First-principles data

[PBEsol on r²SCAN+rVV10 geometries] wurtzite Al₀.₈₆B₀.₁₄N(0001) film sandwiched between two W(111) electrodes under short-circuit boundary conditions, 8 cation planes thick, ordered alloy with zigzag chains of the rarer cation, bcc W strained to fit the film, abrupt single-domain model (remark: not checked against measurements): out-of-plane electric field E_z inside the film (negative if antiparallel to P) = -3.6 MV/cm
[DFT (r2SCAN)] monoclinic Ga₂O₃, complex formed by a Li-on-Ga substitution and a C-on-O substitution, charge +2, on the O site with 3 Ga at 1.84 to 1.94 Å, the O site with 4 Ga at 1.87 to 2.07 Å and the Ga site with 6 O at 1.94 to 2.08 Å: partial charge q from Bader analysis of one Ga atom 3.7 Å away from the defect center, the higher in signed value of 2 types there = 1.97 e, Bader charge of one O atom 4.2 Å from the defect center = -1.30 e
[r²SCAN on HSE06 geometries] monoclinic HfO₂ in P2₁/c, No. 14, complex formed by a La-on-Hf substitution and a C-on-O substitution, charge 0, spin 1/2, on the O site with 4 Hf at a mean 2.20 Å, about C1 symmetry, nucleus: O with 4 Hf at 2.12 to 2.35 Å, 2.6 Å from the atom with the most spin (remark: in a test radical the isotropic part was over 25% off the all-electron value): ¹⁷O hyperfine coupling (A_xx + A_yy + A_zz)/3 = -14.2 MHz, uniaxial hyperfine constant b of the oxygen-17 nucleus (A∥ = a + 2b) = -4.82 MHz
[transition-state theory with Eckart tunneling on PW6B95-D3(BJ)//ωB97X-D3(BJ)] formation of Pt(CH₂CHCH₂)₂(NH₂)₂ from Pt(CH₂CHCH₂)₂ and N₂H₄ by gas-phase oxidative addition (remark: the same calculation in ωB97M-V missed its lab check on rates; spin-contaminated; may be far slower at low pressure): log₁₀ of the second-order rate constant (cm³ molecule⁻¹ s⁻¹) in the infinite-pressure limit at 100 °C = -44.2, log₁₀ of the second-order rate constant (cm³ molecule⁻¹ s⁻¹) in the infinite-pressure limit at 200 °C = -37.8, log₁₀ of the second-order rate constant (cm³ molecule⁻¹ s⁻¹) in the infinite-pressure limit at 300 °C = -33.5, log₁₀ of the second-order rate constant (cm³ molecule⁻¹ s⁻¹) in the infinite-pressure limit at 400 °C = -30.5
[binary-encounter-Bethe (BEB) theory on G0W0 levels//ωB97X-D3(BJ)] gaseous GaMe2(dmp), name: (3-dimethylaminopropyl)dimethylgallium (remark: not checked against measurements): electron-impact total ionization cross section (TICS) at 10 eV = 0.408 Å², electron-impact total ionization cross section (TICS) at 12 eV = 1.30 Å², electron-impact total ionization cross section (TICS) at 15 eV = 4.08 Å², electron-impact total ionization cross section (TICS) at 20 eV = 10.0 Å², electron-impact total ionization cross section (TICS) at 30 eV = 18.7 Å², electron-impact total ionization cross section (TICS) at 50 eV = 25.5 Å²
[HSE06 on r²SCAN geometries] amorphous In-Ga-Zn oxide (In:Ga:Zn = 1:4:1), O atom (bonded to 3 Ga; 3.10 Å from the defect) (the lower in coupling of 2 such) at interstitial H (charge -1; as H on metal; nearest metals Ga at 1.7 Å, Ga at 1.8 Å, Ga at 2.6 Å, Zn at 2.7 Å and In at 3.1 Å) (remark: such values missed their lab check; a learned potential made the glass; usually not the lowest form at this charge): ¹⁷O QCC (C_Q) = 5.86 MHz
[r²SCAN+rVV10] initially clean α-Al₂O₃(0001) after 1:2 replacement of oxygen by bromine (5.1 O nm⁻² replaced), 1.37 nm² cell (remark: a rebuilt layer, which a real surface needn't reach; from a provisional projection): average Br–Al ICOHP of added Br bonded to 1 Al = -6.67 eV, mean BO(Br–Al) by ICOBI, added Br bonded to 1 Al = 0.90
[B3LYP-D4/C-PCM] second transition state in the aqueous cleavage of the Si-N bond of Si(NHSiH3)(NH2)2-NH2 (a cluster model of silicon nitride) by F⁻ with NH4⁺, 3 further explicit waters, etchant at 1 mol/L, its parts already together, associative path; at this point: Si-N breaks: Si–N distance to the leaving group = 2.714 angstrom, imaginary frequency magnitude = 54 cm⁻¹